formula & symmetry & functional & result \\
\hline
KVO3 & Pbcm & DFT (r2SCAN) & electronic permittivity 3.15; lowest optical vibration 42 cm⁻¹; highest vibration at Γ, with the longitudinal shift 1018 cm⁻¹; polar coupling factor 1/ε∞ − 1/ε0 0.236 \\
Li2PdH2 & I4/mmm & r²SCAN with the coupling to phonons & Sommerfeld coefficient γ in r2SCAN 0.89 mJ/(mol K²) \\
YCdInSn & Pmmm & r²SCAN, from the optical spectrum & plasma energy of the free electrons 6.17 eV \\
ordered SrGe0.5Si0.5C3 & P-6m2 & DFT (r2SCAN) & magnetic moment 0.00 μB per atom \\